First-principles data

BiCl3 [P6322] by r2SCAN+D4 => minimum splitting between the top two valence bands near the VBM 0.89 eV, m_h* along the lightest direction 1.17 m₀, effective hole mass m_h* along the direction of largest mass 2.04 m₀, splitting between the top two valence bands at the VBM 0.99 eV, mean effective mass m* of the heavier charge carrier 1.36 m₀, ratio of the larger to the smaller of the average electron and hole effective masses 2.52
CdNiO2 [Fd-3m] by r2SCAN+U => minimum splitting between the top two valence bands near the VBM 0.00 eV, m_h* along the lightest direction 0.97 m₀, effective hole mass m_h* along the direction of largest mass 0.97 m₀, splitting between the top two valence bands at the VBM 0.00 eV, energy separation between the CBM and the opposite-spin conduction band edge 0.00 eV, magnitude of the exchange splitting of the valence band edge 0.00 eV
ScOI [C2/m] by r2SCAN+D4 => minimum splitting between the top two valence bands near the VBM 0.01 eV, m_h* along the lightest direction 0.29 m₀, effective hole mass m_h* along the direction of largest mass 39.28 m₀, splitting between the top two valence bands at the VBM 0.04 eV, average in-plane hole effective mass 0.53 m₀
pyrochlore Mn2In2O7 by r2SCAN+U => minimum splitting between the top two valence bands near the VBM 0.00 eV, m_h* along the lightest direction 4.28 m₀, effective hole mass m_h* along the direction of largest mass 4.28 m₀, splitting between the top two valence bands at the VBM 0.00 eV, energy separation between the CBM and the opposite-spin conduction band edge 0.37 eV, magnitude of the exchange splitting of the valence band edge 0.00 eV